Simulation summary

AlRhCu2 (space group P4/mmm) by DFT (PBE) (remark: without LO-TO splitting) -> top zone-centre optical mode 288 cm-1
NaBiO3 (space group R3c, No. 161), started as R3c by DFT (PBEsol) -> bulk modulus B_0 100 GPa